DFT results

Within r2SCAN+rVV10, (Ge₀.₁Te₀.₉)O₂ glass (remark: a learned potential made the glass; this method failed its lab check; its conductivities tend to be low) is found to have a κAF at 600 K of 0.593 W/mK. Within r2SCAN+rVV10, Hf-Y-Nb-O glass (cation ratio Hf:Y:Nb = 60:34:6) (remark: a learned potential made the glass; this method failed its lab check; its conductivities tend to be low) is found to have a κAF at 100 K of 0.428 W/mK, a κAF at 150 K of 0.589 W/mK, a κAF at 200 K of 0.708 W/mK, a κAF at 250 K of 0.793 W/mK, a κAF at 400 K of 0.925 W/mK and a κAF at 500 K of 0.966 W/mK. Within r2SCAN+rVV10, Ga-Sn-Zn-O glass (cation ratio Ga:Sn:Zn = 46:44:10) (remark: a learned potential made the glass; this method failed its lab check; its conductivities tend to be low) is found to have a κAF at 600 K of 1.00 W/mK. Within r2SCAN+rVV10, Se-Ge-S glass (38 at.% Ge and 8 at.% S, balance Se) (remark: a learned potential made the glass; this method failed its lab check; its conductivities tend to be low) is found to have a κAF at 100 K of 0.157 W/mK, a κAF at 150 K of 0.168 W/mK, a κAF at 200 K of 0.174 W/mK, a κAF at 250 K of 0.177 W/mK, a κAF at 400 K of 0.180 W/mK and a κAF at 500 K of 0.181 W/mK.